Calculated properties

FePd3 (Pm-3m), on the lattice of FeCo3
functional: r²SCAN
frequency of the lowest Γ-point optical mode (negative values denote imaginary frequencies): 225.9 cm-1

Ti2Hf2CN3 (Cm, monoclinic)
functional: PET-MAD-S 1.6 (machine-learned potential)
frequency of the lowest Γ-point optical mode (negative values denote imaginary frequencies): 123.1 cm-1